Computed values

MgCuIn4 (I4/mcm), Cd substituting for Mg, 1 in 4 / rev-vdW-DF2 (remark: doubtful: it includes the strain energy of another functional's geometry) / energy of substitution: 0.17 eV
Ca2Ni2Zn (Immm), (100) surface, 8.2 Å film / DFT-PBEsol / calculated electronic band gap: 0.00 eV